DFT results

S$_2$Se$_6$TaW$_3$ in Pm, No. 6, -0.75% uniaxial strain along [001]; PBE+D3(BJ); longest distance from S to its first shell of neighbours 2.425 Å; mean transverse strain 0.038 %
CuLaS$_2$ in P2$_1$/c, No. 14, at 16 GPa; PBEsol; longest distance from S to its first shell of neighbours 2.399 Å; change in volume -14.57 %
MoS$_3$Se$_3$W$_2$ in Cm, No. 8, +1.5% biaxial strain in the (001) plane; PBE+D3(BJ); longest distance from S to its first shell of neighbours 2.429 Å; strain normal to the (001) plane -0.866 %
MgS$_6$Zn$_5$ in Cm, No. 8, +1% uniaxial strain along [001]; PBE; longest distance from S to its first shell of neighbours 2.454 Å; mean transverse strain -0.324 %
FeSeS in Pmn21; PBEsol; longest distance from S to its first shell of neighbours 2.420 Å
emplectite BiCuS$_2$; PBE; longest distance from S to its first shell of neighbours 2.604 Å
NbS$_4$Sn in C2/m, No. 12, +0.8% biaxial strain in the (100) plane; PBE+D3(BJ); longest distance from S to its first shell of neighbours 2.646 Å; strain normal to the (100) plane -0.688 %
WSnS4 in Imma, -2% biaxial strain in the (001) plane; PBEsol; longest distance from S to its first shell of neighbours 2.624 Å; strain normal to the (001) plane 1.366 %
CuKS$_3$Zr in Cmcm, No. 63, +2% biaxial strain in the (100) plane; PBE; longest distance from S to its first shell of neighbours 2.668 Å; strain normal to the (100) plane -0.510 %
GeSn3S5Se3 in Pm, +0.8% biaxial strain in the (001) plane; PBE+D3(BJ); longest distance from S to its first shell of neighbours 2.619 Å; strain normal to the (001) plane -0.806 %
Ge$_4$SSe$_2$Te in Pm, No. 6, +1.5% uniaxial strain along [001]; rev-vdW-DF2; longest distance from S to its first shell of neighbours 2.523 Å; mean transverse strain -0.253 %
MnPb$_2$S$_3$ in C2/m, No. 12, +1.6% biaxial strain in the (100) plane; PBEsol; longest distance from S to its first shell of neighbours 2.969 Å; strain normal to the (100) plane -1.839 %
thenardite-type Ag$_2$O$_4$S, -3% biaxial strain in the (100) plane; r2SCAN; longest distance from S to its first shell of neighbours 1.482 Å; strain normal to the (100) plane 5.399 %
α-CdO$_4$S; PBE; longest distance from S to its first shell of neighbours 1.508 Å
W3ReS2Se6 in Pm, No. 6, biaxial ε∥ = +1.5%, (001) plane; PBE+D3(BJ); longest distance from S to its first shell of neighbours 2.430 Å; strain normal to the (001) plane -0.696 %
Mo2SbS2 in P21/m, -1% biaxial strain in the (001) plane; PBEsol; longest distance from S to its first shell of neighbours 2.546 Å; strain normal to the (001) plane 0.919 %
InNbO$_2$S$_2$ in P2$_1$, No. 4, -1.6% biaxial strain in the (001) plane; PBEsol; longest distance from S to its first shell of neighbours 3.141 Å; strain normal to the (001) plane 0.964 %
SSe$_5$TiZr$_2$ in Cm, No. 8, +1% uniaxial strain along [010]; r2SCAN+D3(BJ); longest distance from S to its first shell of neighbours 2.551 Å; mean transverse strain -0.180 %
MgPbS$_2$ in Pmmn, No. 59, +2% uniaxial strain along [100]; PBEsol; longest distance from S to its first shell of neighbours 3.046 Å; mean transverse strain -0.558 %
Hf$_3$S$_4$Se$_2$ in Cm, No. 8, -0.5% biaxial strain in the (010) plane; PBE+D3(BJ); longest distance from S to its first shell of neighbours 2.547 Å; strain normal to the (010) plane 0.128 %
STe$_3$Zn$_4$ in Cm, No. 8, +3% uniaxial strain along [010]; PBEsol; longest distance from S to its first shell of neighbours 2.478 Å; mean transverse strain -0.879 %
MgCd3S2Se2 in Cm, -1% biaxial strain in the (001) plane; PBEsol; longest distance from S to its first shell of neighbours 2.560 Å; strain normal to the (001) plane 1.280 %
MoS$_3$Se$_5$W$_3$ in Cm, No. 8, +0.8% biaxial strain in the (100) plane; PBE+D3(BJ); longest distance from S to its first shell of neighbours 2.424 Å; strain normal to the (100) plane -0.295 %
MnPS$_3$ in C2/m, No. 12, +1.5% biaxial strain in the (001) plane; rev-vdW-DF2; longest distance from S to its first shell of neighbours 2.052 Å; strain normal to the (001) plane -0.598 %
CuS$_2$ in Pnnm, No. 58, +0.5% uniaxial strain along [100]; PBE; longest distance from S to its first shell of neighbours 2.035 Å; mean transverse strain -0.188 %
Ag$_2$Cu$_2$OS in Cmm2, No. 35, -1% uniaxial strain along [100]; PBE; longest distance from S to its first shell of neighbours 2.359 Å; mean transverse strain 0.414 %
AgAlCd$_2$S$_4$ in Pmn2$_1$, No. 31, +3% biaxial strain in the (001) plane; PBEsol; longest distance from S to its first shell of neighbours 2.586 Å; strain normal to the (001) plane -2.634 %
CuTaS3 in Pnma, -1.5% uniaxial strain along [001]; PBEsol; longest distance from S to its first shell of neighbours 2.659 Å
NbS$_4$W in Cm, No. 8, +1.2% biaxial strain in the (100) plane; PBE+D3(BJ); longest distance from S to its first shell of neighbours 2.477 Å; strain normal to the (100) plane -0.369 %
Mo$_4$S$_3$Se$_5$ in Pm, No. 6, +1% uniaxial strain along [100]; PBE+D3(BJ); longest distance from S to its first shell of neighbours 2.411 Å; mean transverse strain -0.185 %
Pb$_7$S$_5$Te$_2$ in C2/m, No. 12, -1.5% uniaxial strain along [010]; PBEsol; longest distance from S to its first shell of neighbours 3.083 Å; mean transverse strain 0.490 %
FeLiO$_8$S$_2$ in C2/m, No. 12; PBEsol; longest distance from S to its first shell of neighbours 1.501 Å